First-principles data

ordered Sn0.375Ge0.0625Si0.5625 [R3m] was studied in DFT (PBE), where its lattice constant a equals 4.190 Å, its c equals 82.38 Å, its ρ equals 4.128 g/cc, its nearest-neighbor distance averaged over all atoms equals 2.476 Å, its minimum first-shell distance around Si equals 2.361 Å and its longest Si–neighbour distance in the first coordination sphere equals 2.587 Å.

In experiments on BaTiO3 (P4mm), a = 4.01 Å and the density is 6.01 g/cm³ (ceramic, sintered, made by direct writing, near full density). tetragonal perovskite BaTiO3 was studied in DFT-LDA, where its lattice constant a equals 3.943 Å, its c equals 3.994 Å, its ρ equals 6.235 g/cc, its nearest-neighbor distance averaged over all atoms equals 2.088 Å and its shortest interatomic distance involving Ti equals 1.861 Å.

Within r2SCAN+D3(BJ), ordered W0.5Mo0.5S0.75Te1.25 [Pm] (uniaxial strain ε = +0.75% along [100]) is found to have a lattice constant a of 5.878 Å, a unit cell dimension b of 3.384 Å, a c of 13.95 Å, a ρ of 7.745 g/cc, a nearest-neighbor distance averaged over all atoms of 2.538 Å and a minimum first-shell distance around W of 2.394 Å.

As measured, Si3N4 (P63/m) has a = 7.607, c = 2.911 Å (β) and a density of 3.1 g/cm³ (β, ceramic, hot-pressed). beta-Si3N4 [P6_3/m] was studied in DFT (PBE), where its lattice constant a equals 7.662 Å, its c equals 2.925 Å, its ρ equals 3.133 g/cc, its nearest-neighbor distance averaged over all atoms equals 1.745 Å, its minimum first-shell distance around Si equals 1.742 Å and its longest Si–neighbour distance in the first coordination sphere equals 1.748 Å.

W4Se3Te5 [P3m1] was studied in rev-vdW-DF2, where its lattice constant a equals 3.446 Å, its c equals 27.43 Å, its ρ equals 9.479 g/cc, its nearest-neighbor distance averaged over all atoms equals 2.647 Å, its minimum first-shell distance around W equals 2.567 Å and its longest W–neighbour distance in the first coordination sphere equals 2.732 Å.

Within DFT (PBEsol), Ba2SrTi3O9 [P4/mmm] is found to have a lattice constant a of 3.944 Å, a c of 11.83 Å, a ρ of 5.863 g/cc and a nearest-neighbor distance averaged over all atoms of 2.125 Å.

TaW2 [Fmmm] (ε_biax = -1.2% in the (001) plane) was studied in DFT (PBE), where its lattice constant a equals 3.177 Å, its unit cell dimension b equals 4.519 Å, its c equals 13.78 Å, its ρ equals 18.42 g/cc, its nearest-neighbor distance averaged over all atoms equals 2.746 Å and its minimum first-shell distance around W equals 2.737 Å.

LiMgFeF6 [P-31c] was studied in PBE+U, where its lattice constant a equals 5.029 Å and its c equals 9.020 Å.